Simulation summary

Ni3CoSe8 (space group C2/m) by r²SCAN+rVV10 => states at the Fermi level 0.28 per eV per atom
niobium molybdenum silicide (NbMo₂Si₆) (space group #21) by DFT (r2SCAN) => states at the Fermi level 0.25 per eV per atom
intermetallic V₂Ru₅Ir (space group #38) by DFT (r2SCAN) => states at the Fermi level 1.04 per eV per atom
intermetallic W₇Co₆ (space group #166) by DFT (r2SCAN) => states at the Fermi level 0.84 per eV per atom
intermetallic CoNiGa₂ (space group #63) by DFT (r2SCAN) => states at the Fermi level 0.24 per eV per atom
intermetallic Zn₂In₃Ga₄ (space group #12) by DFT (r2SCAN) => states at the Fermi level 0.37 per eV per atom
lanthanum beryllium hydride (LaBeH₅) (space group #44) by DFT (r2SCAN) => states at the Fermi level 0.038 per eV per atom
intermetallic La₂Mg₁₂Ag₇ (space group #174) by DFT (r2SCAN) => states at the Fermi level 0.50 per eV per atom
intermetallic ScTi₂In (space group #40) by DFT (r2SCAN) => states at the Fermi level 0.44 per eV per atom
bismuth chromium sulfide (BiCrS₂) (space group #166) by DFT (r2SCAN) => states at the Fermi level 0.13 per eV per atom
intermetallic Y₅Ru₄Ga (space group #123) by DFT (r2SCAN) => states at the Fermi level 0.57 per eV per atom
intermetallic UPtAl (space group #189) by DFT (r2SCAN) => states at the Fermi level 0.57 per eV per atom
protactinium plutonium sulfide (PaPuS₃) (space group #62) by DFT (r2SCAN) => states at the Fermi level 0.43 per eV per atom
SrCa5Mg3 (space group P63/mcm) by DFT (r2SCAN) => states at the Fermi level 0.90 per eV per atom
intermetallic YMg₃Pd₁₂ (space group #123) by DFT (r2SCAN) => states at the Fermi level 0.81 per eV per atom
rhodium tin phosphide (Rh₂SnP) (space group #14) by DFT (r2SCAN) => states at the Fermi level 0.18 per eV per atom
indium titanium tantalum selenide (In₂TiTa₂Se₆) (space group #12) by r²SCAN+rVV10 => states at the Fermi level 0.32 per eV per atom
CuZnAl2 (space group R-3m) by DFT (r2SCAN) => states at the Fermi level 0.26 per eV per atom
magnesium palladium silicide (Mg₂PdSi₂) (space group #12) by DFT (r2SCAN) => states at the Fermi level 0.25 per eV per atom
intermetallic BaAuZn₂Al (space group #107) by DFT (r2SCAN) => states at the Fermi level 0.58 per eV per atom
intermetallic Pt₂NiAl (space group #139) by DFT (r2SCAN) => states at the Fermi level 0.59 per eV per atom
intermetallic YNi₂Ga₃ (space group #191) by DFT (r2SCAN) => states at the Fermi level 0.57 per eV per atom
intermetallic Ca₂Pd₄Zn₅ (space group #69) by DFT (r2SCAN) => states at the Fermi level 0.32 per eV per atom
intermetallic Y₂CoPdAl₄ (space group #38) by DFT (r2SCAN) => states at the Fermi level 0.61 per eV per atom